First-principles data

Calculations on the gas-phase dissociative electron attachment e⁻ + AlHF2 → AlHF + F⁻ with PBE0-D3(BJ)//ωB97X-D3(BJ) (remark: not checked against measurements) yield a thermochemical threshold at 0 K of 3.28 eV. Calculations on Ta at the coincidence interface of Cu(111) with cubic (3C) SiC(111) terminated by Si (most open Cu site, solute density 1/0.72 nm⁻², coincidence cell 13:9, twist 13.9°, ε(SiC) = -1.4%, -1.4%) with r2SCAN meta-GGA (remark: not checked against measurements; an idealized interface, with no sites tried inside the SiC) yield a dopant or impurity segregation energy, bulk Cu substitutional site as zero (negative if trapped) of -0.48 eV. With B3LYP-D4/C-PCM, we obtain for the fifth intermediate in the aqueous cleavage of the Si-N bond of Si(NH2)2F-NHSiH3 (a cluster model of silicon nitride) by water (helped by HF) (3 further explicit waters, etchant at 1 mol/L, associative path; at this point: adduct) a Si–N(leaving group) distance of 1.791 Å. Calculations on a Zn atom (bonded to 4 O; 3.72 Å from the defect) at an O vacancy (charge 0; the missing O was bonded to 2 Ga and 2 Zn; nearest metals Ga at 1.5 Å, Zn at 1.8 Å, Zn at 1.9 Å, Ga at 2.4 Å and Zn at 3.5 Å) in amorphous InGaZnO4 quenched at 3 K/ps with r2SCAN meta-GGA (remark: not checked against measurements; a learned potential made the glass; with the core hole its sign may differ) yield an initial-state zinc 1s core-electron binding energy minus its mean value in the film without defects of -0.47 eV and a ΔE_B(Zn 1s, initial state) with respect to the same site in the defect-free cell of -0.17 eV.